| compound | case | theory | remark | Arrhenius activation energy of molecular desorption at 250 °C [eV] | log10 of the pre-exponential for desorption of the adsorbed molecule without reaction, in s⁻¹, at 250 °C | common logarithm of k_des in s⁻¹ for the molecularly adsorbed species leaving intact at 150 °C | common logarithm of k_des in s⁻¹ for the molecularly adsorbed species leaving intact at 250 °C | common logarithm of k_des in s⁻¹ for the molecularly adsorbed species leaving intact at 350 °C | common logarithm of k_des in s⁻¹ for the molecularly adsorbed species leaving intact at 450 °C |
|---|---|---|---|---|---|---|---|---|---|
| SiOCH, modeled as methylated amorphous SiO₂ with 2.8 Si-CH₃ and 1.4 OH per nm² | SiH3Cl adsorbed, cell footprint 1.45 nm² | transition-state theory on r2SCAN+rVV10 | not checked against measurements; one patch of a glass that a learned potential made; the slab may have a lower form | 0.31 | 15.2 | 11.5 | 12.2 | 12.7 | 13.0 |